Calculated properties

compound; system; functional; remark; core-level Rh 3d5/2 binding energy (from the Fermi level, calibrated to one measured line) [eV]; core-level Rh 3d5/2 binding-energy shift (relative to the substrate's own line) [eV]; initial-state part of the Rh 3d5/2 shift (relative to the substrate's own line) [eV]; final-state (screening) part of the Rh 3d5/2 shift (relative to the substrate's own line) [eV]
bare Rh(111); "surface Rh atom (bonded to 9 Rh, and to N of the adsorbate; 0.1 Å above the adsorbate-free surface's top heavy atom) beside reacted SiH(NMe2)3 (split into C6H18N3Si (on Rh) and H (on Rh)), coverage 1.01 per nm²"; r2SCAN ΔSCF on r2SCAN+rVV10 geometries; "its lab check passed, but had no case like this; other products may be lower"; 307.17; -0.05; -0.22; 0.17